| formula | space group | system | functional | remark | result |
|---|---|---|---|---|---|
| ScSe2 | - | neutral Se vacancy (3-fold site) in a sheet, 36-atom cell | HISS | - | calculated widest gap near the Fermi level 2.819 eV; calculated gap between filled and empty levels 2.819 eV |
| Sr<sub>2</sub>MnO<sub>3</sub>Cl | P4/nmm, no. 129 | (100) surface, 3.9 Å thick layer | HSE06 | - | magnetic moment 0.57 μB/atom |
| Co<sub>2</sub>Cu<sub>2</sub>Al | I4/mmm, no. 139 | (001) surface, 14.2 Å thick layer | PBEsol+DMFT | - | largest lasting moment of a d shell in the paramagnet 0.606 μB; largest instantaneous moment of a d shell 1.450 μB; mass enhancement of the quasiparticles 1.892 |
| Ta<sub>2</sub>CSb<sub>2</sub> | R-3m, no. 166 | nanosheet, 1L | MS-B86bl | - | density of states within about 0.2 eV of the Fermi level 0.406 states/eV per atom |
| In<sub>2</sub>GaAl<sub>3</sub>N<sub>6</sub> | Pm, no. 6 | - | HSE06 | - | calculated widest gap near the Fermi level 2.594 eV; calculated gap between filled and empty levels 2.594 eV |
| InSbGeTe4 | - | sheet | r²SCAN | doubtful | electron affinity 4.36 eV |
| CsHPtF<sub>6</sub> | C2, no. 5 | - | r²SCAN | doubtful | lattice constant b 8.540 Å |
| K2TeBr4I2 | C2/m | (001) surface, 12.9 Å film | PBEsol | - | ionization potential 5.91 eV |